1. β-Si3N4(0001) with 6.0 NH2 and 6.0 NH per nm², Cl atom (bonded to Zr; accepting an H bond from N; one of 3 alike) of intact adsorbed ZrCl4, coverage 0.67 per nm²: r²SCAN ΔSCF on r²SCAN+rVV10 geometries (remark: not checked against measurements) Cl 2p3/2 binding energy minus that of Cl bonded to Zr in gaseous ZrCl4 -2.57 eV, initial-state term of ΔEB(Cl 2p3/2) relative to Cl attached to Zr in ZrCl4 gas -1.56 eV, screening term in ΔEB(Cl 2p3/2) relative to Zr-bound Cl in ZrCl4(g) -1.01 eV
2. bare Ir(111), Cl atom (in Cl3MoO; bonded to Mo, and to Ir of the surface; Cl-Mo 2.51 Å, Cl-surface Ir 2.40 Å) of reacted MoOCl4 (split into Cl3MoO (on Ir) and Cl (on Ir)), coverage 0.98 per nm²: r²SCAN ΔSCF on r²SCAN+rVV10 geometries (remark: not checked against measurements; other products may be lower) ΔEB(Cl 2p3/2) relative to Mo-bonded Cl in MoOCl4 gas with the surface's pre-adsorption work function added -2.04 eV, Cl 2p3/2 BE shift, initial-state part (adsorbate-free surface WF added, reference: Cl bonded to Mo in gas-phase MoOCl4) 0.34 eV, final-state term of ΔBE(Cl 2p3/2) vs. Cl bonded to Mo in gas-phase MoOCl4, after adding the work function Φ of the adsorbate-free surface -2.38 eV
3. clean Co(0001), Cl atom (in Cl2MoO; bonded to Mo, and to Co of the surface) of the adsorbed product of the step MoO2Cl2 → MoOCl2* + O*, adsorbate coverage of 1.19 per nm²: r²SCAN ΔSCF on r²SCAN+rVV10 geometries (remark: not checked against measurements; the product may have lower forms) ΔEB(Cl 2p3/2) relative to Mo-bonded Cl in MoO2Cl2 gas with the surface's pre-adsorption work function added -2.81 eV, Cl 2p3/2 BE shift, initial-state part (adsorbate-free surface WF added, reference: Cl bonded to Mo in gas-phase MoO2Cl2) 0.03 eV, final-state term of ΔBE(Cl 2p3/2) vs. Cl bonded to Mo in gas-phase MoO2Cl2, after adding the work function Φ of the adsorbate-free surface -2.84 eV
4. bare Si(100), with buckled dimers (p(2×2)), Cl atom (bonded to Si; one of 2 alike) of intact adsorbed SiCl2, coverage 0.85 per nm²: HSE06 ΔSCF on r²SCAN+rVV10 geometries (remark: not checked against measurements; at best metastable, as a reacted form is lower) Cl 2p3/2 binding energy minus that of Cl bonded to Si in gaseous SiCl2 -1.72 eV